PBEsol gives GaAlSSe2 in No. 9 (remark: doubtful: it relaxed to a cell whose proportions differ from the given one's by over 8%) a hole effective mass mh* harmonically averaged over directions of 1.087 mₑ, a G_Hill of 20.64 GPa, an E_VRH of 50.94 GPa, a maximum phonon frequency at Γ (simulation cell) of 471.5 cm^-1, an excess enthalpy over a mechanical mixture of Imm2 Ga2SSe2 and Imm2 Al2SSe2 of 2.556 meV/atom and a Poisson's ratio (Hill) of 0.234.
r²SCAN predicts that Al3Cu3SiSe8 in No. 81 has a hole effective mass mh* harmonically averaged over directions of 0.666 mₑ.